DFT results

Formula & Space group & System & Method & Remark & ΔE_sub [eV] \\
\hline
trigonal N6TiZr5 & P-3m1, #164 & point defect Hf(Ti), 1 in every 4 substituted & GGA-PBEsol & - & -0.19 \\
cubic CoInMn2 & F-43m, #216 & point defect Zn(Co), 1 in every 8 substituted & r²SCAN+rVV10 & doubtful & 2.32 \\
monoclinic Al3AsSb2 & Pm, #6 & point defect Zn(Al) (site 4 of 6), 1 in every 12 substituted & GGA-PBEsol & - & 0.68 \\
tetragonal Ag2Mo5 & I4/mmm, #139 & point defect In(Ag), 1 in every 10 substituted & r²SCAN+SOC & doubtful: it includes the strain energy of another functional's geometry & -0.97 \\
tetradymite-type Bi2SeTe2 & - & point defect C(Se), 1 in every 7 substituted & r²SCAN+D3(BJ) & - & 6.25 \\
Ca4Zn3Sn & R-3m & Ga substituting for Zn (8-fold site), 1 in 12 & r²SCAN+SOC & - & -0.72 \\
rhombohedral Au3Bi2KRb2 & R-3m, #166 & point defect Te(Bi), 1 in every 8 substituted & DFT-LDA & doubtful & -0.43 \\
orthorhombic AgSSb & Pnma, #62 & point defect P(S), 1 in every 8 substituted & MACE-MPA-0 (machine-learned potential) & - & 0.68 \\
NbCoAl5 & P4/mmm & Ir substituting for Co, 1 in 4 & GGA-PBEsol & - & -0.62 \\
hexagonal FeS6Ta3 & P6322, #182 & point defect Mn(Fe), 1 in every 4 substituted & PET-OMat-S (machine-learned potential) & - & -0.67 \\
hexagonal MoN4Nb3 & P-6m2, #187 & point defect B(N) (next to 6 Nb), 1 in every 16 substituted & MS1 & doubtful: it includes the strain energy of another functional's geometry & 1.51 \\
CuAl2-type NiTa2 & - & point defect Pt(Ni), 1 in every 8 substituted & MS0 & doubtful: it includes the strain energy of another functional's geometry & -0.87 \\